GdAl, (110)-oriented film, thickness: approx. 8 Å | DFT (r2SCAN) | calculated bandgap: 0.0 eV
LuNbN2 in #194, point defect V_{Nb}×, pure-element reservoirs, 32-atom supercell | vdW-DF2 (remark: doubtful: it includes the strain energy of another functional's geometry) | formation enthalpy: 3.9 eV
(10-10) MgPb3S2Se2 surface in #166, slab thickness = 4.7 Å | DFT (r2SCAN) | electron affinity: 3.0 eV
Mg2YAg in #216 | HSE12s | density of states N(E) averaged over approximately E_F ± 0.4 eV: 0.516 states/eV per atom